Computed values

elpasolite Rb2KGaF6 (Fm-3m) by DFT-r2SCAN -> density 3.85 g/cm³, energy above competing phases -16 meV/atom, cohesive energy 4.11 eV/atom
CaMgF4 (calcium magnesium fluoride) (Cmc21) by DFT-r2SCAN -> density 3.15 g/cm³, energy above competing phases 63 meV/atom, cohesive energy 5.20 eV/atom
intermetallic Co2Al5 (P63/mmc) by DFT-PBEsol -> density 4.45 g/cm³, energy above competing phases -25 meV/atom, states at Fermi level 0.13 per eV per atom; vs experiment: density = 4.329 g/cm³ (X-ray)
Ca2ZnO3 (calcium zinc oxide) (Cmc21) by DFT-r2SCAN -> density 3.65 g/cm³, energy above competing phases 99 meV/atom, cohesive energy 4.94 eV/atom
Zr5H8 (zirconium hydride) (I4/m) by DFT-r2SCAN -> density 5.66 g/cm³, energy above competing phases 4 meV/atom, cohesive energy 4.21 eV/atom, states at Fermi level 0.24 per eV per atom
beta-B3Si by DFT-r2SCAN -> density 2.47 g/cm³, energy above competing phases -43 meV/atom, cohesive energy 5.85 eV/atom; vs experiment: density = 2.52 g/cm³ (orthorhombic)
intermetallic FeSn (P4/mmm) by DFT-r2SCAN -> density 8.76 g/cm³, energy above competing phases 457 meV/atom, cohesive energy 3.51 eV/atom, states at Fermi level 0.41 per eV per atom
Br2GeSr3 (C2/m) by DFT-r2SCAN -> density 3.97 g/cm³, energy above competing phases 2 meV/atom, cohesive energy 3.54 eV/atom